Computed values

Ni4Ga2Ge5 [R-3m] / DFT-r2SCAN / density: 7.64 g/cm3 / energy above the convex hull of competing phases: 58 meV/atom / E$_{coh}$: 4.16 eV per atom / total DOS at the Fermi energy: 0.34 per eV per atom
Hf$_{2}$W$_{3}$Re [R$\bar{3}$m, rhombohedral] / DFT-r2SCAN / density: 16.92 g/cm3 / energy above the convex hull of competing phases: -12 meV/atom / E$_{coh}$: 7.62 eV per atom / total DOS at the Fermi energy: 0.39 per eV per atom
LiCo$_{2}$O$_{4}$ [Imma, orthorhombic] / r2SCAN+U / density: 4.95 g/cm3 / energy above the convex hull of competing phases: 9 meV/atom
Rb15Ag8Tb8CuCl48 [R3] / DFT-PBEsol / density: 3.75 g/cm3 / energy above the convex hull of competing phases: 30 meV/atom